DFT results

Zn_Al in Ga₄AlAs₄Sb in R3m, #160 (1 of 4 replaced) was studied in PET-MAD-S 1.6 (machine-learned potential), where its substitution energy equals 0.69 eV.
Within r2SCAN, Hg_Ga in Cu₂Ga₂SeTe₃ in C2, #5 (1 of 8 replaced) is found to have a lattice constant a of 13.27 Å, a lattice constant b of 5.929 Å, a lattice constant c of 5.924 Å, a mean distance from the doped site to its 4 nearest neighbours of 2.754 Å and a change in volume per atom of 1.046 %.
Au_Al in Mn₂CoAl in F-43m, #216 (doped with 25% gold) was studied in r2SCAN (remark: doubtful: the run may have ended in a false, metastable or unconverged electronic or spin state), where its lattice constant a equals 5.937 Å, its mean distance from the doped site to its 8 nearest neighbours equals 2.644 Å and its change in volume per atom equals 1.538 %.
Neutral Ga_Zn (4-fold site) in Ba₂PdZn₃Ga₄ in P-4m2, #115 (cell size N_atoms = 30) was studied in PBEsol, where its density of states within about 0.4 eV of the Fermi level equals 0.494 states/eV per atom.
Within r2SCAN, a neutral Y-on-Sc antisite in YScPd2 in Fm-3m (32-atom cell) is found to have a density of states within about 0.4 eV of the Fermi level of 0.623 states/eV per atom.
S_Te in ordered ZnSe₀.₇₅Te₀.₂₅ in Pmm2, #25 (1 of 4 replaced) was studied in r2SCAN+D3(BJ)-ATM, where its substitution energy equals -0.79 eV.
Within LDA, HgZn₂SSe₂ in P1, #1 is found to have a volume of 22.5 Å³ per atom.
Neutral V_F (next to 1 Li) in Li₂CaHfF₈ in I-4, #82 (cell size N_atoms = 24) was studied in HSE06, where its calculated widest gap near the Fermi level equals 6.505 eV, its calculated gap between filled and empty levels equals 1.773 eV, its net spin moment of the cell equals 1 μB and its largest spin moment on one atom equals 0.151 μB.
Within PET-MAD-S 1.6 (machine-learned potential), Nb_Ti (site 2 of 2) in TiTaRu₂ in Cmmm, #65 (1 of 6 replaced) is found to have a substitution energy of 1.27 eV.
Within HSE06, a (100) slab of Rb₂GeClBr₃ in Immm, #71 (t_film = 10.3 Å) is found to have a calculated smallest direct gap of 2.215 eV.
Sn₄Ge₄TeSSe₆ in Pm, #6 was studied in SevenNet-l3i5 (machine-learned potential), where its volume equals 26.5 Å³ per atom.
MgCuZn₂Se₄ in I-42m, #121 was studied in r2SCAN, where its density of states within about 0.2 eV of the Fermi level equals 0.658 states/eV per atom.
Mo₂AlN in P6₃/mmc, #194 was studied in LDA, where its density of states within about 0.4 eV of the Fermi level equals 0.698 states/eV per atom.
Mo₄Pd₇Pt in C2, #5 was studied in AM05 (remark: doubtful: it includes the strain energy of another functional's geometry), where its energy of mixing from MoPt2 and MoPd2 in the Immm structure equals -6.267 meV/atom.
Within HSE06, a (11-20) slab of SrZnO₂ in R-3m, #166 (t_film = 7.6 Å) is found to have an ionization potential of 5.59 eV.
A neutral He interstitial in La3YSb4 in Cmmm (32-atom cell) was studied in r2SCAN, where its largest shift of a host atom equals 0.077 Å.